r²SCAN gives SrAgPoF (space group P4/nmm) an electron density of states mass of 0.17 m_e, an effective density of conduction states at 300 K of 1.8e+18 per cm³, a distance to the next conduction band of 1.63 eV, a hole mass of 0.53 m_e, a hole density of states mass of 4.0 m_e and an effective density of valence states at 300 K of 2e+20 per cm³.
r²SCAN predicts that digold trioxide (space group Fdd2) has an electron density of states mass of 2.5 m_e, an effective density of conduction states at 300 K of 1e+20 per cm³, a distance to the next conduction band of 0.44 eV, a hole mass of 2.5 m_e, a hole density of states mass of 3.9 m_e and an effective density of valence states at 300 K of 1.9e+20 per cm³.
r2SCAN+rVV10 gives RbCuMgSe2 (space group Cmme) an electron density of states mass of 0.55 m_e, an effective density of conduction states at 300 K of 1e+19 per cm³, a distance to the next conduction band of 0.09 eV, a hole mass of 1.6 m_e, a hole density of states mass of 2.9 m_e and an effective density of valence states at 300 K of 1.2e+20 per cm³.
r2SCAN+U+rVV10 predicts that Ag2MnCl6 (space group R-3) has an electron density of states mass of 3.0 m_e, an effective density of conduction states at 300 K of 1.3e+20 per cm³, a distance to the next conduction band of its spin of 0.24 eV, a distance to the conduction bottom of the other spin of 1.94 eV, a hole mass of 3.0 m_e and a hole density of states mass of 4.4 m_e.
r2SCAN+rVV10 gives TlSrTeBr (space group R3m) an electron density of states mass of 0.31 m_e, an effective density of conduction states at 300 K of 4.3e+18 per cm³, a distance to the next conduction band of 1.42 eV, a hole mass of 0.74 m_e, a hole density of states mass of 0.89 m_e and an effective density of valence states at 300 K of 2.1e+19 per cm³.
r2SCAN+rVV10 gives Cs2LiAsI6 (space group Fm-3m) an electron density of states mass of 0.89 m_e, an effective density of conduction states at 300 K of 2.1e+19 per cm³, a distance to the next conduction band of 1.32 eV, a hole mass of 1.1 m_e, a hole density of states mass of 4.3 m_e and an effective density of valence states at 300 K of 2.2e+20 per cm³.
r²SCAN gives LaCuTeS (space group P21/c) an electron density of states mass of 0.63 m_e, an effective density of conduction states at 300 K of 1.3e+19 per cm³, a distance to the next conduction band of 0.92 eV, a hole mass of 0.64 m_e, a hole density of states mass of 0.83 m_e and an effective density of valence states at 300 K of 1.9e+19 per cm³.
r²SCAN predicts that KNa2Tl3F6 (space group C2/m) has an electron density of states mass of 2.7 m_e, an effective density of conduction states at 300 K of 1.1e+20 per cm³, a distance to the next conduction band of 0.39 eV, a hole mass of 4.1 m_e, a hole density of states mass of 7.1 m_e and an effective density of valence states at 300 K of 4.7e+20 per cm³.